crystal & symmetry & system & theory & remark & calculated E$_g$^dir [eV] & observed \\
\hline
SiO$_2$ & - & (0001) surface slab, ≈7 Å thick, O → Se substitution at the outermost O sites & LAK & - & 2.923 & - \\
Rh$_2$O$_3$ & R$\bar{3}$c & - & WC & - & 0.867 & Rh2O3 (III, Pbca): band gap 1.2 eV \\
SrTiNi$_2$Sb$_2$ (11$\bar{2}$0) surface & R3m & thickness t = 6.5 Å & DFT (LDA) & doubtful: the gap is so narrow that the bands may be crossed or inverted & 0.149 & - \\
PbGeBr2I2 & P2/m & - & GLLB-SC & - & 3.249 & - \\